First-principles data

Crystal & Symmetry & Case & Method & Remark & Voronoi spin population of the atom [electrons] \\
\hline
monoclinic HfO2 & P21/c & Ca on Hf's site next to F on O's site, charge 0, spin 1/2, on the O site with 3 Hf at a mean 2.08 Å, about C1 symmetry, nucleus: Hf with 7 O at 2.04 to 2.24 Å, 3.19 Å from the atom with the most spin & PBEsol on HSE06 geometries & this charge is never the stable one & -0.003 \\